| crystal | system | theory | remark | ΔE_overall per atom removed [eV] |
|---|---|---|---|---|
| fluorinated m-HfO2(-111), F areal density 18.3 × 10¹⁴ cm⁻² | reaction Hf* + 4 F* + SiH4(g) → Hf vacancy + HfHF3(g) + SiH3F(g) at a top Hf atom (originally bonded to already come out onto the surface, 6.3 Å from its site, and has 6 F), rebuilt surface structure, A_cell = 1.31 nm² | r2SCAN+rVV10 | this method missed its lab check on which materials etch; the surface has many rebuilt forms, and lower ones may exist; the surface is metastable, as it has a lower form | 3.85 |
| β-ZrF4(100) surface | reaction Zr* + 4 F* + 2 SiCl4(g) → Zr vacancy + ZrF2Cl2(g) + 2 SiFCl3(g) at a top Zr atom (originally bonded to 6 F), A = 1.54 nm² per surface cell | ωB97M-V//r2SCAN+rVV10 | r2SCAN+rVV10 missed its lab check on which materials etch | 2.88 |
| fluorinated β-Ga2O3(010), θ(F) = 11.6 nm⁻² | reaction Ga* + 3 F* + Hacnac(g) → Ga vacancy + GaF2(acnac)(g) + HF(g) (acnac = 4-iminopent-2-en-2-olate) at a top Ga atom (originally bonded to 3 F and 2 O), A = 1.37 nm² per surface cell | ωB97M-V//r2SCAN+rVV10 | r2SCAN+rVV10 missed its lab check on which materials etch; the surface is metastable, as it has a lower form | 3.75 |
| F-terminated α-Al2O3(0001) (15.3 F/nm²) | reaction Al* + 3 F* + CF3COOH(g) → Al vacancy + AlF2(CF3COO)(g) + HF(g) at a top Al atom (originally bonded to 3 O and 3 F), A = 1.37 nm² per surface cell | rev-vdW-DF2//r2SCAN+rVV10 | r2SCAN+rVV10 missed its lab check on which materials etch | 3.85 |